[HSE06@PBE] YLuSi2O7 [C2/m], (100) in-plane biaxial strain of -0.5%: calculated lowest direct band-gap energy E_dir = 6.685 eV
[PBE] HfTiN2 [P-6m2], +1% uniaxial strain along [1-100]: mean density of states in a window of roughly ±0.2 eV centred on E_F = 0.283 states/eV per atom, energy relative to the unstrained structure = 1.518 meV per atom, uniaxial stress (tension positive) = 4.448 GPa
[r2SCAN] WMoFeB2 [Cmmm]: net magnetic moment μ = 0.50 μB per atom
[PBE] NiFe [P-6m2], -2.4% [1-100] uniaxial strain, lateral dimensions fixed: calculated band-gap energy = 0.00 eV
[PBE] TiTaSi4 [Amm2]: E_f = -0.42 eV atom⁻¹
[PBE] LaCuNCl [R3m], at 3 GPa: relative volume variation = -4.425 %
[rSCAN] Li6NBr3 [Fm-3m], under 4 GPa pressure: calculated lowest direct band-gap energy E_dir = 3.124 eV
[PET-OMAD-S (machine-learned potential)] Pb4C3Ge [P-4m2], (001) in-plane biaxial strain of +1.5%: volume per atom = 21.5 Å³ per atom